In the lab, undoped GaS (P63/mmc) shows a band gap of 2.5 eV.
Q: What does PBE+D3 give for Pb substituting for Ga in β-GaS (space group P63/mmc) (under +1% of biaxial strain in the (0001) plane, 1 in 16) (remark: doubtful)?
A: The calculated widest gap near the Fermi level is 0.485 eV.

Task: estimate the PET-OMat-S (machine-learned potential) result for the (100) surface of In3P2Sb (space group I-4m2) (6.5 Å film).
Answer: surface energy 0.5 J/m2

Task: estimate the LDA result for the epsilon-Cu$_3$Sn (100) surface (space group Pmmn) (8.4 Å thick).
Answer: work function 4.9 eV

Task: estimate the LDA result for Br$_{\mathrm{Se}}$ (next to 3 Bi) in a sheet of Bi$_3$SbSe$_3$Te$_3$ (1-in-6 replacement) (remark: doubtful: it includes the strain energy of another functional's geometry).
Answer: substitution energy -0.4 eV